Calculated properties

Within r2SCAN-D4/SMD//B3LYP-D4, the aqueous cleavage of the B-O bond of B(OH)F-OSi(OH)3 (a cluster model of borosilicate glass) by F⁻ with NH4⁺ (extra explicit H2O: 3, etchant: 1 mol/L, preassociated, mechanism: associative) (remark: this method missed its lab check; no saddle was found, so a constrained structure stands in for it) is found to have a TS3 free energy vs. free reactants (B-O bond rupture, 25 °C) of 39.3 kJ/mol. Within r2SCAN-D4/SMD//B3LYP-D4, the cluster-model (Si10, H-capped, (111)-like) corner Si(OH)-Si bond under oxidation by H2O2 with NH3 in aqueous solution (stepwise oxidation by 1 molar preassociated etchant with 3 added explicit waters) (remark: this method missed its lab check; no saddle was found, so a constrained structure stands in for it) is found to have a Gibbs energy of the third transition state relative to the separated reactants (Si-O forms, O-O breaks and H transfer, 25 °C) of 67.8 kJ/mol. HF attack on the germanium model cluster Ge(OH)2F-GeH3 with Ge–Ge bond rupture in aqueous solution (microsolvated by 3 extra waters, 1 mol/L etchant, associative route) was studied in ωB97M-V/SMD//B3LYP-D4 (remark: this method missed its lab check; in ωB97M-V/SMD it lies below a neighboring minimum, so is no barrier from that side), where its TS3 Gibbs energy vs. free reactants (2 H transfers, 25 °C) equals 167.6 kJ/mol. Within DLPNO-CCSD(T)/CBS//B3LYP-D4 plus ωB97M-V/SMD solvation, the reaction of H3PO4 with Si(OH)2F–OSiH3 (model compound for SiO2) that cleaves the Si–O linkage in aqueous solution (microsolvated with 1 extra H2O, 1 mol·L⁻¹ etchant, associative (via adduct)) (remark: this method missed its lab check; in ωB97M-V/SMD it lies below a neighboring minimum, so is no barrier from that side) is found to have a TS3 free energy vs. free reactants (Si-O bond rupture, 25 °C) of 59.3 kJ/mol. H3O⁺-mediated Si–O bond hydrolysis in SiF3–OSi(OH)3 (SiO2 cluster model) in aqueous solution (microsolvated by 2 extra waters, 1 mol/L etchant, associative route) was studied in PBE0-D3(BJ)/SMD//B3LYP-D4 (remark: this method missed its lab check; in ωB97M-V/SMD it lies below a neighboring minimum, so is no barrier from that side; probably too high, as the hydronium must stay beside the bond), where its G(TS3, H transfer) − G(isolated reactants) at 25 °C equals 63.2 kJ/mol and its fourth transition-state free energy with respect to infinitely separated reactants (hydrogen transfer, 25 °C) equals 66.6 kJ/mol. HO2⁻-induced Ta–O scission in TaO(OH)2-OTaO(OH)2 (a cluster mimicking Ta2O5) in aqueous medium via a pathway that preserves the reagent's O–O bond (extra explicit waters: 3, etchant: 1 M, path: new group binds to the metal first) was studied in ωB97M-V/SMD//B3LYP-D4 (remark: this method missed its lab check; in ωB97M-V/SMD it lies below a neighboring minimum, so is no barrier from that side; includes the metal's uptake of water; the metal may hold too few waters; forms with a further bridge, which can be much lower, were left out), where its G(TS3, H transfer) − G(isolated reactants) at 25 °C equals -158.6 kJ/mol. the aqueous cleavage of the In-O bond of In(OH)2(H2O)-OGa(OH)2(H2O) (a cluster model of an oxide of In, Ga, Zn or Sn, such as IGZO or ITO) by H2O2 (keeping its O-O bond) (extra explicit waters: 3, etchant: 1 M, path: new group binds to the metal first) was studied in PBE0-D3(BJ)/SMD//B3LYP-D4 (remark: this method missed its lab check; includes the metal's uptake of water; the metal may hold too few waters; forms with a further bridge, which can be much lower, were left out), where its TS3 free energy vs. free reactants (In-O bond rupture, 25 °C) equals 3.9 kJ/mol. Within ωB97M-V/SMD//B3LYP-D4, HF2⁻/NH4⁺ etching of the Si-H bond of SiF3-H in water (extra explicit H2O: 3, etchant: 1 mol/L, preassociated, mechanism: associative) (remark: this method missed its lab check; in ωB97M-V/SMD it lies below a neighboring minimum, so is no barrier from that side) is found to have a ΔG(TS3, Si–O cleavage + H transfer) vs. separated reactants at 25 °C of -8.4 kJ/mol. Within PBE0-D3(BJ)/SMD//B3LYP-D4, H3O⁺-mediated Si–N bond hydrolysis in SiF3–N(CH3)SiH3 (SiCN cluster model) in aqueous solution (microsolvated by 3 extra waters, 1 mol/L etchant, associative route) (remark: this method missed its lab check; in ωB97M-V/SMD it lies below a neighboring minimum, so is no barrier from that side) is found to have a G(TS3, H transfer) − G(isolated reactants) at 25 °C of 14.1 kJ/mol. Si–H bond breaking in the silicon cluster model Si(SiH3)2(OH)–H by the OH⁻ anion and N(CH3)4⁺ cation in aqueous solution (extra explicit H2O: 3, etchant: 1 mol/L, preassociated, mechanism: associative) was studied in ωB97M-V/SMD//B3LYP-D4 (remark: this method missed its lab check; in ωB97M-V/SMD it lies below a neighboring minimum, so is no barrier from that side), where its G(TS3, H transfer) − G(isolated reactants) at 25 °C equals 12.2 kJ/mol. aqueous Nb-O scission with HF2⁻ as the etching species (NbO(OH)2-ONbO(OH)2 cluster for Nb2O5) (extra explicit waters: 3, etchant: 1 M, path: new group binds to the metal first) was studied in ωB97M-V/C-PCM//B3LYP-D4 (remark: this method missed its lab check; no saddle was found, so a constrained structure stands in for it; includes the metal's uptake of water; the metal may hold too few waters; forms with a further bridge, which can be much lower, were left out), where its TS3 free energy vs. free reactants (Nb-O bond rupture, 25 °C) equals -85.1 kJ/mol.